Simulation summary

| Crystal | System | Method | Remark | Reaction energy (each species adsorbed separately) [eV] |
|---|---|---|---|---|
| reaction SiOC(CH3)(CHC(CH3)(O))* → acac* + Si* on Sc/Si-terminated ScSi(010) (axes c < a < b) | acac: acetylacetonate | rev-vdW-DF2 | not checked against measurements | -0.85 |
| HCOOH* → CHOH* + O* step on ruthenium(0001) carrying 1.3 preadsorbed 1,3-cyclohexadiene (chd) molecules per nm² | 1.59 nm² cell, chd: 1,3-cyclohexadiene | optB88-vdW//rev-vdW-DF2 | not checked against measurements; an adsorbed state may be short-lived; the search may have missed a lower arrangement of the layer | -0.57 |